Computed values

crystal, case, functional, remark, result
amorphous In-Ga-Zn oxide (In:Ga:Zn = 1:1:4), "O atom (bonded to 4 Zn; 3.71 Å from the defect) at an O vacancy holding one H (charge -1; as H on metal; the missing O was bonded to 1 Ga and 2 Zn; nearest metals Ga at 1.6 Å, Zn at 1.7 Å, Zn at 2.3 Å, Zn at 3.1 Å and Zn at 3.2 Å)", HSE06 on r2SCAN geometries, "such values missed their lab check; a learned potential made the glass; metals trap two of the electrons, and in HSE06 such forms are almost never as stable as charge +1", ¹⁷O QCC (C_Q) -2.24 MHz
amorphous oxide of Ga and Zn in the atomic ratio 5:1, "O atom (neighbours Ga at 1.80 Å (which has 4 O), Ga at 1.83 Å (4 O); 2.47 Å from the defect) at interstitial H (charge -1; as H on metal; nearest metals Ga at 1.6 Å, Ga at 1.6 Å, Ga at 2.9 Å, Ga at 3.0 Å and Ga at 3.3 Å)", HSE06 on r2SCAN geometries, "such values missed their lab check; a learned potential made the glass; usually not the lowest form at this charge; the sign means little, as η is near 1", ¹⁷O QCC (C_Q) 5.15 MHz; asymmetry parameter η of the electric field gradient tensor 1
"amorphous mixed oxide of indium, gallium and zinc in the atomic proportions 1:4:1", "O atom (bonded to 2 Ga and 1 Zn at 1.82 to 1.90 Å), pristine structure from quench run 4", LAK on r2SCAN geometries, such values missed their lab check; a learned potential made the glass, ¹⁷O QCC (C_Q) 4.97 MHz
amorphous oxide of Ga and Zn in the atomic ratio 2:1, "O atom (bonded to 2 Ga and 1 Zn; 2.81 Å from the defect) at an O vacancy holding one H (charge +1; as H on metal; the missing O was bonded to 2 Ga and 1 Zn; nearest metals Ga at 1.9 Å, Zn at 2.0 Å, Ga at 2.5 Å, Ga at 2.5 Å and Zn at 3.5 Å)", DFT (r2SCAN), such values missed their lab check; a learned potential made the glass; includes a lasting rearrangement of the glass, ¹⁷O QCC (C_Q) 5.04 MHz; asymmetry parameter η of the electric field gradient tensor 0.71
"amorphous mixed oxide of indium, gallium and zinc in the atomic proportions 1:1:2", "O atom (bonded to 1 Ga and 2 Zn; 3.01 Å from the defect) at an O vacancy holding one H (charge -1; as H on metal; the missing O was bonded to 1 In, 1 Ga and 1 Zn; nearest metals Ga at 1.7 Å, In at 2.2 Å, Zn at 2.4 Å, Zn at 3.1 Å and Zn at 3.2 Å)", DFT (r2SCAN), "such values missed their lab check; a learned potential made the glass; it may ionize in a larger cell; metals trap two of the electrons, and in HSE06 such forms are almost never as stable as charge +1", ¹⁷O QCC (C_Q) 4.81 MHz; asymmetry parameter η of the electric field gradient tensor 0.57
amorphous Ga2O3, "O atom (bonded to 3 Ga; 3.12 Å from the defect) at interstitial H (charge -1; as a hydroxyl; nearest metals Ga at 2.5 Å, Ga at 2.5 Å, Ga at 2.7 Å, Ga at 2.9 Å and Ga at 3.1 Å)", LAK on r2SCAN geometries, such values missed their lab check; a learned potential made the glass; metals trap two of the electrons, ¹⁷O QCC (C_Q) 5.50 MHz
"amorphous mixed oxide of indium, gallium and zinc in the atomic proportions 2:1:1", "O atom (bonded to 2 In and 2 Zn; 2.74 Å from the defect) at an O vacancy with one H 2.9 Å away (charge -1; as H on metal; the missing O was bonded to 2 In, 1 Ga and 1 Zn; the metals nearest to the vacant site are Ga at 1.6 Å, In at 1.9 Å, Zn at 2.3 Å, In at 2.3 Å and Zn at 3.0 Å)", HSE06 on r2SCAN geometries, "such values missed their lab check; a learned potential made the glass; it may ionize in a larger cell; metals trap two of the electrons, and in HSE06 such forms are almost never as stable as charge +1", ¹⁷O QCC (C_Q) -1.41 MHz
amorphous oxide of In and Zn in the atomic ratio 1:5, "O atom (bonded to 4 Zn; 3.04 Å from the defect) at an O vacancy (charge 0; the missing O was bonded to 2 In and 2 Zn; nearest metals Zn at 1.7 Å, In at 1.9 Å, In at 2.3 Å, Zn at 2.3 Å and Zn at 2.9 Å)", DFT (r2SCAN), such values missed their lab check; a learned potential made the glass; it may ionize in a larger cell, ¹⁷O QCC (C_Q) 5.28 MHz; asymmetry parameter η of the electric field gradient tensor 0.33
"amorphous mixed oxide of indium, gallium and zinc in the atomic proportions 1:3:6", "O atom (bonded to 1 Ga and 3 Zn; 3.26 Å from the defect) at interstitial H (charge -1; as a hydroxyl; nearest metals Zn at 2.6 Å, Zn at 2.6 Å, Zn at 2.6 Å, Ga at 2.7 Å and Zn at 2.7 Å)", DFT (r2SCAN), "such values missed their lab check; a learned potential made the glass; metals trap two of the electrons, and in HSE06 such forms are almost never as stable as charge +1; includes a lasting rearrangement of the glass", ¹⁷O QCC (C_Q) 1.18 MHz; asymmetry parameter η of the electric field gradient tensor 0.75
"amorphous mixed oxide of indium, gallium and zinc in the atomic proportions 2:1:3", "O atom (bonded to 1 In and 3 Zn; 2.64 Å from the defect) at interstitial H (charge -1; as H on metal; nearest metals Ga at 1.6 Å, Zn at 1.9 Å, Zn at 3.1 Å, In at 3.2 Å and In at 3.3 Å)", HSE06 on r2SCAN geometries, such values missed their lab check; a learned potential made the glass; usually not the lowest form at this charge; includes a lasting rearrangement of the glass, ¹⁷O QCC (C_Q) -1.77 MHz
"amorphous mixed oxide of indium, gallium and zinc in the atomic proportions 2:1:2", "O atom (neighbours Zn at 1.92 Å (which has 4 O), Zn at 2.00 Å (4 O), In at 2.09 Å (5 O), Zn at 2.50 Å (4 O); 3.13 Å from the defect) at interstitial H (charge -1; as H on metal; nearest metals Zn at 1.6 Å, Ga at 2.9 Å, In at 3.0 Å, Zn at 3.0 Å and In at 3.5 Å)", HSE06 on r2SCAN geometries, "such values missed their lab check; a learned potential made the glass; usually not the lowest form at this charge; the sign means little, as η is near 1", ¹⁷O QCC (C_Q) -3.65 MHz; asymmetry parameter η of the electric field gradient tensor 0.87
"amorphous mixed oxide of indium, gallium and zinc in the atomic proportions 3:1:1", "O atom (neighbours Zn at 1.89 Å (which has 4 O), In at 2.09 Å (5 O), In at 2.12 Å (5 O); 2.6 Å from the defect) at interstitial H (charge -1; as H on metal; nearest metals In at 1.9 Å, In at 2.0 Å, Zn at 2.7 Å, Ga at 2.9 Å and In at 3.4 Å)", HSE06 on r2SCAN geometries, such values missed their lab check; a learned potential made the glass; usually not the lowest form at this charge, ¹⁷O QCC (C_Q) 3.90 MHz; asymmetry parameter η of the electric field gradient tensor 0.86
amorphous Ga-Zn oxide (Ga:Zn = 1:2), "O atom (bonded to 1 Ga and 3 Zn; 3.71 Å from the defect) at interstitial H (charge -1; as a hydroxyl; nearest metals Ga at 2.4 Å, Zn at 2.4 Å, Zn at 2.5 Å, Zn at 2.6 Å and Zn at 2.7 Å)", DFT (r2SCAN), "such values missed their lab check; a learned potential made the glass; metals trap two of the electrons, and in HSE06 such forms are almost never as stable as charge +1", ¹⁷O QCC (C_Q) -1.78 MHz; asymmetry parameter η of the electric field gradient tensor 0.59
amorphous oxide of In and Zn in the atomic ratio 1:3, "O atom (bonded to 3 In; 2.57 Å from the defect) at interstitial H (charge -1; as a hydroxyl; nearest metals In at 2.4 Å, In at 2.5 Å, Zn at 2.6 Å, Zn at 2.8 Å and In at 3.0 Å)", HSE06 on r2SCAN geometries, "such values missed their lab check; a learned potential made the glass; it may ionize in a larger cell; metals trap two of the electrons, and in HSE06 such forms are almost never as stable as charge +1", ¹⁷O QCC (C_Q) 4.46 MHz
amorphous phase of InGaZnO4 (3 K/ps quench), "O atom (bonded to 1 In, 1 Ga and 1 Zn; 3.33 Å from the defect) at an O vacancy with one H 3.6 Å away (charge -1; as H on metal; the missing O was bonded to 2 In and 1 Zn; the metals nearest to the vacant site are Zn at 1.4 Å, Ga at 1.5 Å, In at 2.4 Å, Zn at 2.9 Å and Zn at 3.5 Å)", HSE06 on r2SCAN geometries, "such values missed their lab check; a learned potential made the glass; metals trap two of the electrons, and in HSE06 such forms are almost never as stable as charge +1", ¹⁷O QCC (C_Q) 5.44 MHz
amorphous oxide of In and Zn in the atomic ratio 5:1, "O atom (bonded to 3 In; 3.30 Å from the defect) at interstitial H (charge +1; as a hydroxyl; nearest metals In at 2.7 Å, Zn at 2.7 Å, In at 2.8 Å, In at 2.9 Å and In at 3.2 Å)", LAK on r2SCAN geometries, such values missed their lab check; a learned potential made the glass; includes a lasting rearrangement of the glass, ¹⁷O QCC (C_Q) 4.35 MHz
"amorphous mixed oxide of indium, gallium and zinc in the atomic proportions 3:2:1", "O atom (bonded to 2 In, 1 Ga and 1 Zn; 3.22 Å from the defect) at interstitial H (charge -1; as H on metal; nearest metals In at 1.8 Å, In at 2.2 Å, Zn at 2.8 Å, In at 3.2 Å and Ga at 3.4 Å)", DFT (r2SCAN), such values missed their lab check; a learned potential made the glass; usually not the lowest form at this charge, ¹⁷O QCC (C_Q) -2.51 MHz; asymmetry parameter η of the electric field gradient tensor 0.51
"amorphous mixed oxide of indium, gallium and zinc in the atomic proportions 5:1:6", "O atom (bonded to 2 Ga and 1 Zn; 3.28 Å from the defect) at interstitial H (charge -1; as H on metal; nearest metals In at 1.9 Å, In at 2.1 Å, Zn at 2.7 Å, Zn at 2.9 Å and In at 3.1 Å)", HSE06 on r2SCAN geometries, such values missed their lab check; a learned potential made the glass; usually not the lowest form at this charge, ¹⁷O QCC (C_Q) 5.63 MHz
amorphous Ga-Zn oxide (Ga:Zn = 1:1), "O atom (bonded to 2 Ga and 2 Zn; 3.59 Å from the defect) at an O vacancy holding one H (charge -1; as H on metal; the missing O was bonded to 2 Ga and 1 Zn; nearest metals Zn at 1.7 Å, Ga at 1.9 Å, Zn at 2.5 Å, Zn at 3.0 Å and Ga at 3.1 Å)", DFT (r2SCAN), such values missed their lab check; a learned potential made the glass; metals trap two of the electrons; includes a lasting rearrangement of the glass, ¹⁷O QCC (C_Q) 2.70 MHz; asymmetry parameter η of the electric field gradient tensor 0.40
"amorphous mixed oxide of indium, gallium and zinc in the atomic proportions 1:2:1", "O atom (bonded to 1 Ga and 3 Zn; 3.65 Å from the defect) at interstitial H (charge -1; as H on metal; nearest metals Ga at 1.6 Å, In at 2.1 Å, Zn at 2.9 Å, Zn at 3.4 Å and Zn at 3.4 Å)", LAK on r2SCAN geometries, such values missed their lab check; a learned potential made the glass; usually not the lowest form at this charge; includes a lasting rearrangement of the glass, ¹⁷O QCC (C_Q) 4.66 MHz
"amorphous mixed oxide of indium, gallium and zinc in the atomic proportions 1:3:2", "O atom (bonded to 1 In, 1 Ga and 1 Zn; 3.07 Å from the defect) at an O vacancy holding one H (charge +1; as H on metal; the missing O was bonded to 2 In and 1 Ga; nearest metals In at 1.9 Å, In at 2.1 Å, Ga at 2.8 Å, Zn at 3.3 Å and Ga at 3.4 Å)", LAK on r2SCAN geometries, such values missed their lab check; a learned potential made the glass, ¹⁷O QCC (C_Q) -3.86 MHz
amorphous oxide of Ga and Zn in the atomic ratio 1:5, "O atom (bonded to 1 Ga and 3 Zn; 2.93 Å from the defect) at interstitial H (charge -1; as a hydroxyl; nearest metals Zn at 2.3 Å, Zn at 2.3 Å, Zn at 2.4 Å, Zn at 2.4 Å and Zn at 2.5 Å)", DFT (r2SCAN), "such values missed their lab check; a learned potential made the glass; it may ionize in a larger cell; metals trap two of the electrons, and in HSE06 such forms are almost never as stable as charge +1; includes a lasting rearrangement of the glass", ¹⁷O QCC (C_Q) 2.61 MHz; asymmetry parameter η of the electric field gradient tensor 0.74
amorphous oxide of In and Ga in the atomic ratio 2:1, "O atom (bonded to 2 In and 1 Ga; 3.80 Å from the defect) at interstitial H (charge -1; as H on metal; nearest metals In at 1.8 Å, In at 2.0 Å, Ga at 2.7 Å, In at 3.5 Å and In at 3.6 Å)", HSE06 on r2SCAN geometries, such values missed their lab check; a learned potential made the glass; usually not the lowest form at this charge; includes a lasting rearrangement of the glass, ¹⁷O QCC (C_Q) 5.47 MHz
amorphous In-Ga oxide (In:Ga = 1:2), "O atom (bonded to 2 In and 2 Ga at 1.85 to 2.63 Å), defect-free, quenched sample 6", LAK on r2SCAN geometries, such values missed their lab check; a learned potential made the glass, ¹⁷O QCC (C_Q) 3.79 MHz
amorphous oxide of In and Ga in the atomic ratio 3:1, "O atom (bonded to 2 In and 1 Ga; 3.37 Å from the defect) at interstitial H (charge -1; as H on metal; nearest metals In at 1.8 Å, In at 2.0 Å, Ga at 2.9 Å, In at 3.1 Å and In at 3.3 Å)", LAK on r2SCAN geometries, such values missed their lab check; a learned potential made the glass; usually not the lowest form at this charge, ¹⁷O QCC (C_Q) 5.38 MHz
"amorphous mixed oxide of indium, gallium and zinc in the atomic proportions 2:3:1", "O atom (bonded to 2 Ga and 1 Zn; to 1 In, 2 Ga and 1 Zn without the defect; 2.82 Å from the defect) at interstitial H (charge -1; as H on metal; nearest metals Ga at 1.6 Å, In at 1.9 Å, Ga at 2.9 Å, In at 3.3 Å and Ga at 3.4 Å)", LAK on r2SCAN geometries, such values missed their lab check; a learned potential made the glass; usually not the lowest form at this charge; includes a lasting rearrangement of the glass, ¹⁷O QCC (C_Q) 3.77 MHz
amorphous oxide of In and Zn in the atomic ratio 2:1, "O atom (bonded to 3 In and 1 Zn; 3.78 Å from the defect) at an O vacancy holding two H (charge +2; as one H on metal and a hydroxyl; the missing O was bonded to 4 In; nearest metals In at 2.1 Å, In at 2.3 Å, In at 2.3 Å, In at 2.7 Å and Zn at 3.7 Å)", DFT (r2SCAN), such values missed their lab check; a learned potential made the glass, ¹⁷O QCC (C_Q) 2.16 MHz; asymmetry parameter η of the electric field gradient tensor 0.82
"amorphous mixed oxide of indium, gallium and zinc in the atomic proportions 10:1:1", "O atom (bonded to 3 In and 1 Zn; 3.35 Å from the defect) at an O vacancy (charge +2; the missing O was bonded to 4 In; nearest metals In at 2.0 Å, In at 2.2 Å, In at 2.3 Å, In at 2.3 Å and Ga at 3.4 Å)", DFT (r2SCAN), such values missed their lab check; a learned potential made the glass, ¹⁷O QCC (C_Q) -1.51 MHz; asymmetry parameter η of the electric field gradient tensor 0.27
amorphous oxide of In and Zn in the atomic ratio 1:2, "O atom (bonded to 1 In and 3 Zn; 3.40 Å from the defect) at interstitial H (charge -1; as a hydroxyl; nearest metals Zn at 2.4 Å, Zn at 2.5 Å, Zn at 2.5 Å, Zn at 2.5 Å and In at 3.1 Å)", HSE06 on r2SCAN geometries, "such values missed their lab check; a learned potential made the glass; it may ionize in a larger cell; metals trap two of the electrons, and in HSE06 such forms are almost never as stable as charge +1; includes a lasting rearrangement of the glass", ¹⁷O QCC (C_Q) 1.90 MHz
"amorphous mixed oxide of indium, gallium and zinc in the atomic proportions 5:1:3", "O atom (bonded to 2 In and 1 Zn; 3.99 Å from the defect) at interstitial H (charge -1; as a hydroxyl; nearest metals In at 2.5 Å, In at 2.6 Å, In at 2.6 Å, Ga at 2.7 Å and Zn at 3.0 Å)", DFT (r2SCAN), "such values missed their lab check; a learned potential made the glass; it may ionize in a larger cell; metals trap two of the electrons, and in HSE06 such forms are almost never as stable as charge +1", ¹⁷O QCC (C_Q) 3.02 MHz; asymmetry parameter η of the electric field gradient tensor 0.54
amorphous oxide of In and Ga in the atomic ratio 1:1, "O atom (bonded to 1 In and 2 Ga at 1.82 to 2.16 Å), pristine structure from quench run 5", r2SCAN with semicore states, such values missed their lab check; a learned potential made the glass, ¹⁷O QCC (C_Q) 3.55 MHz